Simulation summary

## an extra La atom in amorphous Ta40W35Si25, relaxed from the largest voids, mean over sites
PBEsol on r2SCAN geometries results
remark: not checked against measurements; a learned potential made the glass; the glass settled further at some sites
solution energy relative to bulk La: 2.66 eV

## third transition state for In–P bond cleavage in In(OH)₂(H₂O)-PH₂ (InP cluster model) by HF in water, 2 further explicit waters, etchant at 1 mol/L, a path on which the metal first binds the new group; at this point: In-P breaks
ωB97M-V/SMD//B3LYP-D4 results
WBI of the In–P bond to the leaving group: 0.14
IAO partial charge of the central In: 1.58 e
leaving-phosphorus IAO charge: 0.08 e

## diffusion of ruthenium along the Σ3 (112)[11̄0] symmetrical tilt grain boundary in face-centered cubic rhodium
GGA-PBEsol results
remark: the same calculation in r2SCAN missed its lab check
activation energy for migration of the Ru–vacancy pair on Rh sites along [11̄0]: 1.26 eV
activation energy for migration of the Ru–vacancy pair on Rh sites along [111̄]: 1.27 eV
diffusion barrier of the Ru interstitial or interstitialcy along [11̄0]: 0.84 eV
diffusion barrier of the Ru interstitial or interstitialcy along [111̄]: 0.84 eV

## reaction AlCpCl* → Al(Cp)* + Cl* on Al/Rh-terminated RhAl(110)
harmonic transition-state theory on RPBE//rev-vdW-DF2 results
remark: an adsorbate's ring lies on the surface, and has nearly left its metal
log10 of the forward rate constant in s⁻¹ at 200 °C: 11.6
log10 of the forward rate constant in s⁻¹ at 300 °C: 12.1
log10 of the forward rate constant in s⁻¹ at 400 °C: 12.4

## (La, V) co-doped monoclinic HfO₂ (P21/c) with 3.12% La and 3.12% V on the cation sites, no applied stress, one SQS realization with cell contents Hf₃₀LaVO₆₄
r2SCAN+rVV10 results
β angle: 99.0 degrees
average volume per cation: 34.39 Å3

## O-modified W(110) (7.1 O nm⁻² added to the bare surface), recoil ejection of W from the surface, 0 K, 0.85 nm² cell, W kicked outward along the normal, 10 W-W and 2 W-O bonds to the surface, 1.15 Å below the topmost atom
RPBE on r2SCAN geometries results
remark: the same calculation in r2SCAN missed its lab check on differences between elements' cohesive energies; may be of another electronic state than r2SCAN's; the free atom's calculated spin isn't the real one's
vertical dissociation energy for removing a neutral tungsten atom at fixed geometry: 10.35 eV

## Ca-doped polar orthorhombic HfO₂ (Pca2₁) with Ca on 6.25% of cation sites and charge-compensating vacancies on 3.12% of O sites, (001)-oriented film at 0% epitaxial strain, biaxial, one Hf₃₀Ca₂O₆₂ special quasirandom structure, uniform switching in which polar layers become spacers and vice versa
GGA-PBEsol results
remark: the same calculation in r2SCAN+rVV10 missed its lab check; real films switch at far lower fields
ideal coercive field from the steepest point of the switching energy profile, forward: 10.5 MV/cm
E_c (intrinsic, max. path slope, backward): 5.4 MV/cm

## adsorbate-free AlN(101̄0), ordered monolayer of the alcohol C8H18O (R-OH → RO* + H*, R = octyl, H* on a surface anion), Γ = 3.24 molecules nm⁻², 1/cell
r2SCAN+rVV10 on rev-vdW-DF2 geometries results
remark: this kind of calculation missed its lab check; such changes were mostly too negative
work function change upon coating (vacuum level shift, no band bending): 0.14 eV

## Si₀.₅Ge₀.₅(100)-2×1:H (one per dimer atom) + O (3.3 per nm²), recoil ejection of SiHO from the surface, outward normal kick, whole SiHO moiety with shared ligands, anchored by 1 Si-Ge, 1 Si-O and 1 O-Si bonds, Si 1.36 Å below the highest atom, 1.22 nm² cell, 0 K
r²SCAN results
initial length of the Si–Ge bond to the surface: 2.44 Å
initial length of the Si–O bond to the surface: 1.62 Å
initial length of the O–Si bond to the surface: 1.64 Å
Si–H distance inside the group before the recoil kick: 1.48 Å
Si–O distance inside the group before the recoil kick: 1.64 Å
group Bader charge q_Bader before recoil: 0.14 e

## surface-hydroxylated m-HfO₂(1̄11) (2.3 OH_t and 2.3 OH_br per nm²), C atom (in C6H14O3V; bonded to H, O and 2 C; one of 2 alike) of the adsorbed product of the step O-H* + VO(OiPr)3 → O-VO(OiPr)2* + iPrOH, adsorbate coverage of 0.76 per nm²
r2SCAN ΔSCF on r2SCAN+rVV10 geometries results
remark: its lab check passed, but had no case like this; the product may have lower forms
E_B(C 1s) (adsorbate-free surface E_vac = 0, calibrated to one experimental line): 291.21 eV

## interstitial O in amorphous In-Ga-Zn oxide (In:Ga:Zn = 5:1:3), mean over sites
r²SCAN results
remark: a learned potential made the glass; not checked against measurements; it may sooner change its charge at most sites; a lower hop is often missed
lowest single-hop barrier (charge -2, the spare oxide ion moves on): 0.93 eV
lowest single-hop barrier (charge 0, the O-O bond passes to another pair of O): 1.03 eV

## dimerized Si(100) (2×1) with a single F chemisorbed on every dimer atom, one impact of a neutral 50 eV Ar atom, perpendicular incidence, path 1.28 Å from F lying 1.5 Å above the top and 1.26 Å from Si lying at the top itself, slab temperature 0 K, depths referenced to the highest host atom, positive downward
r2SCAN molecular dynamics results
remark: one trajectory, not a mean
shortest projectile–atom distance in the 330 fs snapshot: 3.57 Å